Calculated properties

At the DFT-r2SCAN level, a hole-induced peroxide defect (self-trapped holes, net charge +2) in amorphous InGaZnO4 generated by melt quenching at 3 K/ps (on atoms within a few Å of an O site at the top of the valence band, originally bonded to Ga at 1.86 Å, Zn at 2.01 Å, Ga at 2.08 Å, Zn at 2.16 Å) (remark: a learned potential made the glass; not checked against measurements, and a related check on crystals missed; a single hole may be bound too weakly; one site in one model; includes a lasting rearrangement of the glass; the holes would rather be in the valence band) shows an effective electron correlation energy (U) of -0.02 eV. According to DFT-HSE06, an interstitial O2 molecule in amorphous In-Ga-Zn oxide (In:Ga:Zn = 4:2:3) (at a site beside a void where it rests at charge 0 as a triplet O2 molecule, with O bonded to Zn at 2.35 Å, and O bonded to Zn at 2.41 Å) (remark: a learned potential made the glass; not checked against measurements, and a related check on crystals missed; one site in one model) has an effective electron correlation energy (U) of 0.70 eV. According to TASK, silicon dangling bond with two Si neighbors and one O neighbor, near the interface of an Al2O3/SiO2 bilayer on Si(001) (0.5 Å inside the Si from interface 4, where its bottom (001) surface meets SiO2) (remark: one site in one model; the same calculation in HSE06 failed its lab check) has an effective electron correlation energy, U_eff, of the defect in charge state 0 of 0.99 eV. According to DFT-r2SCAN, a near-interface Ge dangling bond backed by three Ge, GeO2 on Ge(001), model 2 (Ge side of interface 2, d = 0.0 Å) (remark: one site in one model; the same calculation in HSE06 failed its lab check on Si and SiC) has an effective electron correlation energy, U_eff, of the defect in charge state 0 of 0.36 eV.